Computed values

baddeleyite-type hafnium oxide, complex formed by Mg on the Hf site and C on the O site, charge 0, spin 1, on the O site with 3 Hf at a mean 2.08 Å, about C1 symmetry, nucleus: Hf with 6 O at 2.09 to 2.18 Å and 1 C at 2.34 Å, 2.34 Å from the atom with the most spin by HSE06 hybrid DFT (remark: the ground state is unsure; the isotropic part lacks core polarization) → isotropic hyperfine coupling constant of ¹⁷⁷Hf 52.2 MHz, dipolar ¹⁷⁷Hf hyperfine coupling constant T (A∥ = a_iso + 2T) 5.03 MHz